{"compound": "Pt3TeS2Se3", "space_group": "Cm", "system": "-3% uniaxial strain along [010], other dimensions held", "method": "HSE06+D3(BJ)", "theoretical VBM–CBM gap [eV]": 0.00}
{"compound": "Ce3CoSn", "space_group": "Pm-3m", "method": "optB86b-vdW+U", "density of states within about 0.2 eV of the Fermi energy [states/eV per atom]": 3.511, "degree of spin polarisation around E_F [%]": 58.83, "maximum site-projected spin moment [Bohr magnetons]": 0.592}